Computed values

Calculations on BaIn2Te2S2 (F222) with G0W0 from r2SCAN (with r2SCAN's spin-orbit coupling added) yield a calculated lowest direct G₀W₀ quasiparticle gap including SOC of 2.95 eV and a calculated minimum direct gap minus fundamental gap from G0W0 with spin-orbit coupling of 0.13 eV.
With G0W0 from r2SCAN (with r2SCAN's spin-orbit coupling added), we obtain for Li5TlCl8 (Cmmm) a calculated lowest direct G₀W₀ quasiparticle gap including SOC of 4.83 eV and a calculated minimum direct gap minus fundamental gap from G0W0 with spin-orbit coupling of 0.00 eV.